First-principles data

According to TASK, near-interface Ga_Al in an a-Al2O3/a-InGa3Zn2O8 stack (1.8 Å into the amorphous Al2O3 from interface 1, at a site bonded to 4 O) (remark: one site in one model; shallow levels aren't counted) has a stable charge across the gap of amorphous InGa3Zn2O8 of 0.00 e. According to DFT-HSE06, near-interface C_O in an a-HfO2/a-InGa3Zn2O8 stack (6.8 Å into the amorphous InGa3Zn2O8 from interface 2) (remark: one site in one model; shallow levels aren't counted; the defect moves or rebonds away from this site) has a stable charge across the gap of amorphous InGa3Zn2O8 of 6 e.